First-principles data

r2SCAN predicts that the C-H interstitial pair in Ru in P6₃/mmc (supercell: 96 sites, separation: 5.16 Å, shared host neighbors: none, Ru neighbors: 6 for C, 6 for H) (remark: not checked against measurements) has a binding energy (positive if they attract) of -0.006 eV.
RPBE on rescaled r2SCAN geometries predicts that the Ni-S pair (Ni on Cu's site and S on Cu's site) in Cu in Fm-3m (108-site supercell) (remark: the same calculation in r2SCAN missed its lab check on indium's pairs in Cu and Ag) has a binding energy (of the most stable configuration found, positive if they attract) of 0.118 eV.